[r²SCAN] WMoTe4 (space group Pm, No. 6): electronic density of states near the Fermi level (within about 0.4 eV) = 0.287 states/eV per atom
[GGA-PBEsol] SnGe2O3 (space group P4/mmm, No. 123): electronic density of states near the Fermi level (within about 0.4 eV) = 0.270 states/eV per atom
[rev-vdW-DF2] W2NbCN2 (space group Cm), Cm order with 67% unlike pairs: electronic density of states near the Fermi level (within about 0.4 eV) = 0.380 states/eV per atom
[GGA-PBEsol] La2Mn3Ir3Ge4 (space group P2/m, No. 10), +0.75% (001) biaxial strain: electronic density of states near the Fermi level (within about 0.4 eV) = 0.649 states/eV per atom, spin polarization around the Fermi energy = -42.15 %, maximum atom-resolved spin moment = 2.536 μ_B, half-trace of the in-plane stress tensor (compression negative) = 1.919 GPa
[DFT-LDA] ZrTiN2 (space group Cmmm), +1% biaxial strain in the (010) plane, other dimensions held: electronic density of states near the Fermi level (within about 0.4 eV) = 0.401 states/eV per atom
[GGA-PBE] Na2Hf3Cl8 (space group R-3m, No. 166), in the unit cell of Na2Ti3Cl8: electronic density of states near the Fermi level (within about 0.4 eV) = 0.440 states/eV per atom
[GGA-PBEsol] CoPdSi4 (space group R-3m), -3% uniaxial strain along [0001] (remark: doubtful: the average over energy may be far from the value at the Fermi level itself, and can even change the other way): electronic density of states near the Fermi level (within about 0.4 eV) = 0.219 states/eV per atom
[r²SCAN] Nb2W2As3P5 (space group Cm, No. 8), uniaxial strain ε = -1% along [010] (remark: doubtful: the average over energy may be far from the value at the Fermi level itself, and can even change the other way): electronic density of states near the Fermi level (within about 0.4 eV) = 0.266 states/eV per atom